First-principles data

crystal; system; functional; remark; result
the aqueous cleavage of the Ge-N bond of Ge(OH)3-NHGeH3 (a cluster model of germanium oxynitride) by acid hydrolysis with H3O⁺; 3 further explicit waters, etchant at 1 mol/L, associative path; ωB97M-V/C-PCM//B3LYP-D4; this method missed its lab check; "G(reactant complex) − G(separated reactants) at 25 °C -0.6 kJ mol⁻¹; Gibbs free energy change at 25 °C from the separated reactants to transition state 1 (Ge-O bond-forming step) 5.2 kJ mol⁻¹; ΔG for forming the first intermediate, an adduct, from the separate reactants at 25 °C -11.9 kJ mol⁻¹; Gibbs free energy of the second intermediate (adduct) relative to the separated reactants at 25 °C 12.9 kJ mol⁻¹; Gibbs free energy at 25 °C of the 3rd activated complex (Ge-N bond scission plus 2 hydrogen transfers) minus that of the isolated reactants 42.6 kJ mol⁻¹; free energy of the product complex with respect to the isolated reactants at 25 °C -37.0 kJ mol⁻¹"
the aqueous oxidation of the Si-Ge bond of SiH2(GeH3)-GeH3 (a cluster model of SiGe) by H2O2 with HF; 3 further explicit waters, etchant at 1 mol/L, its parts already together, one-step oxidation; ωB97M-V/SMD//B3LYP-D4; this method missed its lab check; "G(reactant complex) − G(separated reactants) at 25 °C 27.0 kJ mol⁻¹; Gibbs energy of the transition state relative to the separated reactants (Si-O forms, Ge-O forms, Si-Ge breaks, O-O breaks and 4 H transfers, 25 °C) 133.3 kJ/mol; free energy of the product complex with respect to the isolated reactants at 25 °C -403.1 kJ mol⁻¹"
rupture of the Ge–H bond of the Ge model cluster Ge(GeH3)2(OH)–H by HF(aq); 1 M etchant, +3 explicit H2O, direct reaction, no adduct formed; r2SCAN-D4/SMD//B3LYP-D4; this method missed its lab check; "G(reactant complex) − G(separated reactants) at 25 °C 16.0 kJ mol⁻¹; relative Gibbs free energy of the TS for Ge–F formation, Ge–H cleavage and H transfer at 25 °C (separated reactants = 0) 102.8 kJ mol⁻¹; free energy of the product complex with respect to the isolated reactants at 25 °C -9.9 kJ mol⁻¹"
Si-Si bond cleavage in Si(SiH3)F2-SiH3 (a cluster model of silicon) by HCl in aqueous solution; associative mechanism, 3 additional explicit waters, preformed etchant complex at 1 mol/L; DLPNO-CCSD(T)/CBS//B3LYP-D4 plus ωB97M-V/SMD solvation; this method missed its lab check; "G(reactant complex) − G(separated reactants) at 25 °C 16.6 kJ mol⁻¹; ΔG of the adduct intermediate with respect to the separate reactants at 25 °C 29.0 kJ mol⁻¹; TS2 free energy relative to the sum of the isolated reactants (Si-Si breaking, transfer of 2 H, T = 25 °C) 124.8 kJ mol⁻¹; free energy of the product complex with respect to the isolated reactants at 25 °C -66.9 kJ mol⁻¹"
the aqueous cleavage of the Nb-N bond of NbO(OH)2-NHNbO(OH)2 (a cluster model of the oxidised surface of a nitride of Nb) by H3PO4; 3 further explicit waters, etchant at 1 mol/L, a path on which the metal first binds the new group; LC-ωPBE-D3(BJ)/SMD//B3LYP-D4; "this method missed its lab check; includes the metal's uptake of water; the metal may hold too few waters; forms with a further bridge, which can be much lower, were left out"; "G(reactant complex) − G(separated reactants) at 25 °C -44.2 kJ mol⁻¹; Gibbs free energy change at 25 °C from the separated reactants to transition state 1 (Nb-O bond-forming step) -28.1 kJ mol⁻¹; Gibbs free energy of the first intermediate (bond intact, new non-water ligand on the metal) relative to the separated reactants at 25 °C -46.3 kJ mol⁻¹; Gibbs free energy of the second transition state (H transfer) relative to the separated reactants at 25 °C -48.0 kJ mol⁻¹; ΔG of the second intermediate vs. separated reactants (bond intact, new ligand other than H2O on the metal, 25 °C) -96.5 kJ mol⁻¹; free energy of the Nb–O bond-forming transition state TS3 relative to the isolated reactants at 25 °C -75.0 kJ mol⁻¹"
aqueous SiF3-OSiH3 + H2PO4⁻ reaction (Si–O cleavage, SiO2 cluster model); associative pathway, 3 additional explicit waters, etchant concentration 1 mol/L; ωB97M-V/SMD//B3LYP-D4; this method missed its lab check; "G(reactant complex) − G(separated reactants) at 25 °C 21.6 kJ mol⁻¹; ΔG for forming the first intermediate, an adduct, from the separate reactants at 25 °C -19.0 kJ mol⁻¹; free energy of the second transition state (formation of the Si–O bond) relative to the isolated reactants at 25 °C -2.6 kJ mol⁻¹; Gibbs free energy of the second intermediate (adduct) relative to the separated reactants at 25 °C -19.0 kJ mol⁻¹; G(TS3, 2 H transfers) − ΣG(isolated reactants) at 25 °C 4.1 kJ mol⁻¹; Gibbs free energy of the third intermediate (adduct) relative to the separated reactants at 25 °C 2.2 kJ mol⁻¹"
the aqueous cleavage of the Ge-Sn bond of GeH2(OH)-SnH3 (a cluster model of GeSn) by HF2⁻; 3 further explicit waters, etchant at 1 mol/L, direct path with no adduct; PBE0-D3(BJ)/SMD//B3LYP-D4; this method missed its lab check; "G(reactant complex) − G(separated reactants) at 25 °C 24.1 kJ mol⁻¹; Gibbs energy of the first intermediate relative to the separated reactants (with the bond broken and a new group on the center, 25 °C) 88.3 kJ/mol; G(TS2) − G(separated reactants) for the Ge–F bond-forming and H-transfer step at 25 °C 91.6 kJ mol⁻¹; G(INT2) − G(separated reactants) at 25 °C (bond broken, new group on the center) 92.2 kJ mol⁻¹; TS3 free energy referenced to the free reactants (H transfer, 25 °C) 108.6 kJ mol⁻¹; free energy of the product complex with respect to the isolated reactants at 25 °C 32.4 kJ mol⁻¹"
rupture by HF in an aqueous medium of the germanium-germanium bond in the GeH(GeH3)(SiH3)-GeH3 cluster used to model SiGe; 1 M etchant, +3 explicit H2O, direct reaction, no adduct formed; ωB97M-V/SMD//B3LYP-D4; this method missed its lab check; "G(reactant complex) − G(separated reactants) at 25 °C 26.2 kJ mol⁻¹; ΔG‡ relative to separated reactants (Ge-F forming, Ge-Ge breaking, 4 H transfers, 25 °C) 165.1 kJ mol⁻¹; free energy of the product complex with respect to the isolated reactants at 25 °C 33.0 kJ mol⁻¹"
Si–O bond cleavage in Si(OSiH3)(OH)F-OSiH3 (a cluster model of SiO2) by HF together with H3O⁺ in aqueous solution; associative mechanism, 3 additional explicit waters, preformed etchant complex at 1 mol/L; DLPNO-CCSD(T)/CBS//B3LYP-D4 plus ωB97M-V/SMD solvation; this method missed its lab check; "G(reactant complex) − G(separated reactants) at 25 °C 32.2 kJ mol⁻¹; G_rel of the Si–F bond-forming, H-transfer transition state TS1 (25 °C, zero at separated reactants) 62.4 kJ mol⁻¹; ΔG for forming the first intermediate, an adduct, from the separate reactants at 25 °C 44.4 kJ mol⁻¹; Gibbs free energy of the second transition state (H transfer) relative to the separated reactants at 25 °C 47.8 kJ mol⁻¹; Gibbs free energy of the second intermediate (adduct) relative to the separated reactants at 25 °C 34.0 kJ mol⁻¹; relative Gibbs energy of TS3 (Si-O scission, 25 °C, separated reactants = 0) 41.2 kJ mol⁻¹"
aqueous cleavage of the Ge-Ge bond of GeH2(GeH3)-GeH3 (a cluster model of germanium) by F⁻ with NH4⁺; 3 additional explicit water molecules, 1 M preassociated etchant, direct pathway without adduct formation; ωB97M-V/SMD//B3LYP-D4; this method missed its lab check; "G(reactant complex) − G(separated reactants) at 25 °C 23.8 kJ mol⁻¹; Gibbs energy of the first intermediate relative to the separated reactants (with the bond broken and a new group on the center, 25 °C) 135.5 kJ/mol; G(INT2) − G(separated reactants) at 25 °C (bond broken, new group on the center) 135.4 kJ mol⁻¹; TS3 free energy referenced to the free reactants (H transfer, 25 °C) 154.2 kJ mol⁻¹; free energy of the product complex with respect to the isolated reactants at 25 °C 65.6 kJ mol⁻¹"
rupture of the silicon–carbon bond of the low-k organosilicate model compound Si(CH3)3-CH3 by the OH⁻ anion in an aqueous medium; 1 M etchant, +3 explicit H2O, direct reaction, no adduct formed; ωB97M-V/SMD//B3LYP-D4; this method missed its lab check; "G(reactant complex) − G(separated reactants) at 25 °C 28.5 kJ mol⁻¹; Gibbs energy of the transition state relative to the separated reactants (Si-O forms, Si-C breaks and 2 H transfers, 25 °C) 171.1 kJ/mol; free energy of the product complex with respect to the isolated reactants at 25 °C -80.0 kJ mol⁻¹"
neutral hydrolysis of the Si-O bond in the silicon oxynitride cluster model Si(NHSiH3)2(OH)-OSiH3 in water; associative mechanism, in pure water, 3 extra water molecules treated explicitly; r2SCAN-D4/SMD//B3LYP-D4; this method missed its lab check; "G(reactant complex) − G(separated reactants) at 25 °C 12.0 kJ mol⁻¹; ΔG of the adduct intermediate with respect to the separate reactants at 25 °C 71.8 kJ mol⁻¹; free energy of the product complex with respect to the isolated reactants at 25 °C 22.4 kJ mol⁻¹"